{"compound": "Cd1 Hg2 Mg1 S4", "space_group": "Pmm2, orthorhombic", "method": "GGA-PBEsol", "computed direct band gap [eV]": 0.623}
{"compound": "Cd1 Cs2 Ge1 Te4", "space_group": "I-42m, tetragonal", "method": "HSE", "computed direct band gap [eV]": 2.010, "hole eff. mass (directional harmonic avg.) [mₑ]": 0.571}
{"compound": "As1 Ga5 Sb2 Se3", "space_group": "Pmm2, orthorhombic", "method": "HSE", "computed direct band gap [eV]": 1.068}
{"compound": "AlO", "space_group": "Imm2", "system": "-2% biaxial strain in the (010) plane", "method": "r²SCAN", "computed direct band gap [eV]": 2.578}
{"compound": "As1 Au1 Te1", "space_group": "C2/c, monoclinic", "method": "GGA-PBEsol", "remark": "doubtful: it relaxed to a cell whose proportions differ from the given one's by over 8%", "computed direct band gap [eV]": 0.388}
{"compound": "C17H22O5S", "space_group": "P1", "system": "at 6 GPa", "method": "HSE06+D3(BJ)", "remark": "doubtful: the cell isn't fully relaxed", "computed direct band gap [eV]": 4.485, "hole eff. mass (directional harmonic avg.) [mₑ]": 2.715}
{"compound": "Hg1 Te3 Zn2", "space_group": "P1, triclinic", "system": "[001] axis strained uniaxially by +1.2%", "method": "r2SCANh", "computed direct band gap [eV]": 1.073}
{"compound": "S1 Te2 Zn3", "space_group": "P3m1, trigonal", "method": "r²SCAN", "computed direct band gap [eV]": 0.761}
{"compound": "C30H32N2O2", "space_group": "P-1", "system": "at 3 GPa", "method": "LDA", "computed direct band gap [eV]": 0.768}
{"compound": "Ga1 In1 S1 Se1", "space_group": "Pmn2_1, orthorhombic", "system": "under biaxial strain of +1% in the (001) plane", "method": "HSE06@PBE", "computed direct band gap [eV]": 2.254}
{"compound": "TiZr3S4Se4", "space_group": "P3m1", "method": "r2SCAN+D3(BJ)", "remark": "doubtful: the gap is so narrow that the bands may be crossed or inverted", "computed direct band gap [eV]": 0.921}
{"compound": "La1 Na1 O6 Zr2", "space_group": "R3, rhombohedral", "method": "GGA-PBEsol", "computed direct band gap [eV]": 4.028}
{"compound": "triclinic tetrathiafulvalene (C6H4S4)", "system": "1.5 GPa", "method": "GW (G0W0@r2SCAN)", "computed direct band gap [eV]": 3.310}
{"compound": "Al2 N1 P1", "space_group": "Pmma, orthorhombic", "method": "MN12-SX", "computed direct band gap [eV]": 1.378}
{"compound": "Bi4 Pb4 Se5 Te5", "space_group": "Pm, monoclinic", "system": "under biaxial strain of +0.8% in the (001) plane", "method": "HSE06@PBE", "computed direct band gap [eV]": 0.987}
{"compound": "O6 Sn1 Y2 Zn1", "space_group": "C2/m, monoclinic", "system": "7.5 GPa", "method": "DD-RSH-CAM", "computed direct band gap [eV]": 5.998, "median energy of optical transitions [eV]": 12.02}
{"compound": "AgAlS2 (silver thioaluminate)", "space_group": "Pna2_1, orthorhombic", "experimental value": "AgAlS2 (chalcopyrite, I-42d): band gap = 3.13 eV", "method": "HSE12s", "computed direct band gap [eV]": 3.485}
{"compound": "Zn2GeO4 (zinc orthogermanate)", "space_group": "R-3, rhombohedral", "system": "[0001] axis strained uniaxially by -3%", "experimental value": "unstrained Zn2GeO4 (R-3): band gap = 4.68 eV", "method": "HSE", "computed direct band gap [eV]": 4.048, "energy difference ΔE with respect to the unstrained lattice [meV/atom]": 6.852, "σ (uniaxial, tension positive) [GPa]": -5.447}
{"compound": "Cd3 Mg1 Te6 Zn2", "space_group": "Cm, monoclinic", "method": "HSE", "computed direct band gap [eV]": 1.813}
{"compound": "As2O3 (arsenious oxide)", "space_group": "R3m, rhombohedral", "experimental value": "As2O3 (monoclinic, P21/c): band gap = 4.0 eV", "method": "HSE06+D3", "computed direct band gap [eV]": 4.534, "hole eff. mass (directional harmonic avg.) [mₑ]": 1.267}
{"compound": "CsHgN3O6", "space_group": "R3", "method": "HSE", "computed direct band gap [eV]": 3.544}
{"compound": "As7 Bi1 S12", "space_group": "Pm, monoclinic", "system": "under biaxial strain of +1.6% in the (010) plane", "method": "r2SCAN+D3(BJ)", "computed direct band gap [eV]": 1.206}
{"compound": "Sr2HfPtO6", "space_group": "C2/m", "method": "LDA", "computed direct band gap [eV]": 1.713}
{"compound": "zinc aluminate spinel", "space_group": "Fd-3m, cubic", "method": "mTASK", "computed direct band gap [eV]": 6.079}